Simulation summary

LuCu5S4 (Pmc21); r2SCAN; D_calc 6.36 g/cc; E_hull (compound itself excluded from the hull) 42 meV atom⁻¹; energy of cohesion 4.28 eV per atom; vs measured: LuCu5S4 (hexagonal Cu5RTe4 type): density 5.77 g/cm³ (direct density measurement)
Cs2Ta3I6Cl3 (C2/m); rev-vdW-DF2; D_calc 5.45 g/cc; E_hull (compound itself excluded from the hull) 20 meV atom⁻¹